DFT results

hexagonal Zr4InGeN2 (space group No. 187), neutral N vacancy defect (Vac_{N}), supercell size: 32 atoms, reference: pure elements
functional: DFT-r2SCAN
defect formation energy: 4.37 eV

chalcopyrite CuGaSe2, Hg replacing Ga (Hg_{Ga}), 1 out of 8
functional: DFT-r2SCAN
ΔE_sub: 1.49 eV

monoclinic Tl3Al2GaSe4Te2 (space group No. 8)
functional: rVV10
enthalpy of mixing ΔH_mix from the Cm end members Tl3Ga3Se4Te2 and Tl3Al3Se4Te2: -16.92 meV/atom

monoclinic vanadium molybdenum platinum silicide (VMoPt4Si6) (space group No. 6)
functional: DFT-PBEsol
DOS within ~0.4 eV of EF: 0.234 states/eV per atom

cubic TiTcCoSn intermetallic (space group No. 216), (110) slab, thickness t = 8.7 Å
functional: TASK
work function: 3.95 eV

orthorhombic copper oxide (Cu2O3) (space group No. 43), (010) slab, thickness t = 8.9 Å
functional: DFT-HSE06
mean nearest-neighbour (NN) spacing: 1.776 angstrom
film thickness (nucleus to nucleus): 7.630 angstrom
minimum interatomic distance: 1.740 angstrom

orthorhombic ordered TiSi0.5Ge1.5 (space group No. 21), Al replacing Si (Al_{Si}), 1 out of 6
functional: r2SCAN+SOC
DOS within ~0.4 eV of EF: 0.385 states/eV per atom

tetragonal niobium molybdenum silicide (Nb2MoSi2) (space group No. 127), W replacing Mo (W_{Mo}), 1 out of 6
functional: DFT-r2SCAN
ΔE_sub: 0.30 eV

CsBiSTe (space group R3m), (11-20) surface, 6.5 Å film
functional: HLE17
ionization energy: 5.75 eV

tetragonal strontium lead selenide (SrPbSe2) (space group No. 123), Sb replacing Pb (Sb_{Pb}), 1 out of 8
functional: DFT-HSE06
calculated largest Eg near the Fermi energy: 1.218 eV
calculated highest occupied to lowest unoccupied eigenvalue gap: 0.000 eV

monoclinic ordered BaAl0.5Ga1.5Se4 (space group No. 6)
functional: DFT-r2SCAN
ΔHf: -1.35 eV per atom

hexagonal CuCNS (space group No. 186), Ti replacing Cu (Ti_{Cu}), 1 out of 8
functional: DFT-PBEsol
unit-cell parameter a: 3.768 angstrom
c: 10.99 angstrom
average distance from the dopant atom to the nearest neighboring atom: 1.982 angstrom
lattice volume change on a per-atom basis: 1.542 %

Ta4NbCN4 (space group P3m1), neutral Ta-on-Nb antisite, 40-atom cell
functional: DFT-r2SCAN
average outward displacement of the defect's nearest neighbors: -0.010 angstrom
maximum change in position of a host atom: 0.012 angstrom

orthorhombic Ba5Ca intermetallic (space group No. 38), neutral Ca vacancy defect (Vac_{Ca}), in the calcium-rich limit, using a cell of 36 atoms
functional: DFT-HSE06
remark: doubtful: it includes the strain energy of another functional's geometry
defect formation energy: 0.95 eV

NbNiAl2 (space group P4/mmm), (110) surface, 8.0 Å film
functional: DFT-PBEsol
E_surf: 1.99 J/m²

orthorhombic Mn2Pt6Ni intermetallic (space group No. 69)
functional: DFT-PBEsol
remark: not the ground state
lowest q = 0 optical phonon frequency ν_opt (minus sign if imaginary): 94.92 cm-1

VAu (space group P21/m), (010) surface, 5.5 Å film
functional: DFT-HSE06
remark: doubtful: it includes the strain energy of another functional's geometry
E_surf: 1.25 J/m²

tetragonal RhCu4Zn5 intermetallic (space group No. 123), (101) slab, thickness t = 5.8 Å
functional: HSEsol
DOS within ~0.2 eV of EF: 0.248 states/eV per atom

La2Si2O7 (space group C2/m), N substituting for O (site 1 of 3), 1 in 21
functional: WC
total spin magnetic moment of the cell: 1 μ_B
max. atomic spin moment ms: 0.823 μ_B

monoclinic ordered W0.5Mo0.5S0.5Se1.5 (space group No. 11), sheet, 1 layer thick
functional: r2SCAN+D3(BJ)
electron band mass: 0.42 m_e

HfZrVS6, Cr substituting for V in a sheet, 1 in 4
functional: DFT-HSE06
remark: doubtful: the moment doesn't fit the electron count, so bands are partly filled on this k-mesh
calculated largest Eg near the Fermi energy: 0.928 eV
calculated highest occupied to lowest unoccupied eigenvalue gap: 0.000 eV
total spin magnetic moment of the cell: 5.999 μ_B
max. atomic spin moment ms: 2.864 μ_B

hexagonal magnesium cadmium zinc selenide (MgCdZnSe3) (space group No. 186)
functional: DFT-HSE06
calculated smallest valence-to-conduction band gap at the same k-point: 2.082 eV
hole effective mass mh* harmonically averaged over directions: 0.524 m_e

orthorhombic Mg4La2IrRh intermetallic (space group No. 38), (010) slab, thickness t = 10.4 Å
functional: HSE12s
work function: 3.09 eV

tetragonal yttrium zirconium nitride (YZr2N3) (space group No. 139), (001) slab, thickness t = 13.9 Å
functional: DFT-PBEsol
remark: doubtful
work function: 2.46 eV

tetragonal Ta3W4Mo intermetallic (space group No. 123)
functional: DFT-r2SCAN
ΔHf: -0.10 eV per atom

orthorhombic CsH2I (space group No. 59), S replacing I (S_{I}), 1 out of 8
functional: DFT-PBEsol
ΔE_sub: 2.76 eV

Ca2FeReO6 (space group P21/c), (010) surface, 11.1 Å film
functional: DFT-r2SCAN
remark: doubtful
DOS within ~0.2 eV of EF: 0.219 states/eV per atom
electron spin polarization in an energy window around EF: 25.19 %
max. atomic spin moment ms: 3.773 μ_B

cubic cesium potassium molybdenum fluoride (Cs2KMoF6) (space group No. 225), Ba replacing Cs (Ba_{Cs}), 1 out of 6
functional: DFT-HSE06
remark: doubtful: the cell's symmetry or starting geometry may have kept it from a lower structure
ΔE_sub: 1.20 eV

rhombohedral GaAl3BAs5 (space group No. 160), Sn replacing Ga (Sn_{Ga}), 1 out of 4
functional: DFT-PBEsol
calculated largest Eg near the Fermi energy: 0.329 eV
calculated highest occupied to lowest unoccupied eigenvalue gap: 0.000 eV

epsilon-TaN (space group No. 189), Cu replacing Ta (Cu_{Ta}) (3-fold site), 1 out of 18
functional: DFT-r2SCAN
DOS within ~0.4 eV of EF: 0.192 states/eV per atom

ScHfPd6 (space group P4/mmm)
functional: SCAN
DOS within ~0.4 eV of EF: 0.444 states/eV per atom

FeSi-type RuGe, Cl replacing Ge (Cl_{Ge}), 1 out of 16
functional: DFT (LDA)
calculated highest occupied to lowest unoccupied eigenvalue gap: 0.000 eV